{"formula": "MgCdZnO3 (010)", "sg": "No. 8", "case": "t_film = 10.0 Å", "xc": "PBE", "ionisation energy [eV]": 5.65}
{"formula": "ScGaAlN3", "sg": "P3m1", "case": "(11-20) surface, 4.8 Å film", "xc": "PBE", "CBM depth below vacuum [eV]": 3.06}